Simulation summary

monoclinic HgZn2Te3 [Cc] by r2SCAN+rVV10 -> 11 component of the elastic stiffness tensor in Voigt notation 82.0 GPa, 12 component of the elastic stiffness tensor in Voigt notation 35.7 GPa, 13 component of the elastic stiffness tensor in Voigt notation 30.1 GPa, 22 component of the elastic stiffness tensor in Voigt notation 82.6 GPa, 23 component of the elastic stiffness tensor in Voigt notation 29.7 GPa, 33 component of the elastic stiffness tensor in Voigt notation 86.6 GPa
monoclinic HfZr2TaN4 [P2/m] by r²SCAN -> bare plasma frequency ωpl 8.25 eV, √⟨v_F²⟩ 9.31 ×10⁵ m/s, λ × ρ0 6.97 ×10⁻¹⁶ Ω m², lowest free-carrier plasma energy 7.66 eV, maximum plasma energy ħω_p 8.55 eV, ρλ product along the best axis 6.57 ×10⁻¹⁶ Ω m²
orthorhombic PdPtCuIn [Pmmm] by r²SCAN -> density of states at the Fermi energy 0.21 per eV per atom
tetragonal ZrPd15In4 [P4/mmm] by r²SCAN -> average interband ε₂ between 800 and 2500 nm 34
Pt6TlSn [P4/mmm] by r²SCAN -> distance between nearest platinum atoms 2.82 Å, dNN(Pt–Sn) 2.82 Å, dNN(Pt–Tl) 2.86 Å
rhombohedral SrPd4CuSn2 [R-3m] by r²SCAN -> PDOS(EF) of strontium 4d orbitals per eV per atom of Sr 0.56, PDOS(EF) of palladium 4d orbitals per eV per atom of Pd 0.25, PDOS(EF) of copper 3d orbitals per eV per atom of Cu 0.14, PDOS(EF) of tin 5s orbitals per eV per atom of Sn 0.069, PDOS(EF) of tin 5p orbitals per eV per atom of Sn 0.56
TaO2Br [Cmcm] by r2SCAN+rVV10 -> in-plane conduction-band effective mass 0.34 m_0, m*_DOS (electrons) 1.3 m_0, effective DOS Nc (T = 300 K) 3.8e+19 cm⁻³, spacing of the two lowest CBs 0.26 eV, valence-band hole effective mass 2.0 m_0, intralayer hole effective mass 1.7 m_0
tetragonal Cs4TlF5 [I4] by r²SCAN -> F 2p orbital occupancy per atom 5.8, centroid of the occupied F 2p PDOS (E_VBM = 0) -1.59 eV
orthorhombic SrAg5Se4 [Immm] by r²SCAN -> reflectance at 450 nm 23 %, reflectance at 550 nm 21 %, reflectance at 633 nm 18 %, reflectance at 650 nm 17 %
trigonal Rb3Ag2PdF9 [P-3m1] by r²SCAN -> dNN(Pd–F) 2.03 Å, dNN(Ag–F) 2.22 Å, dNN(Rb–F) 2.95 Å
monoclinic C5H8N2 [P2_1/c] by r2SCAN+rVV10 -> electron effective mass at 2° from the a axis 1.8 m_0, effective mass of electrons along the crystallographic b axis 7.5 m_0, effective electron mass at 2° to the ab-plane normal 15 m_0
rhombohedral Ca2Pt6SnB [R-3m] by r²SCAN -> density of states at the Fermi level with spin-orbit coupling 0.23 per eV per atom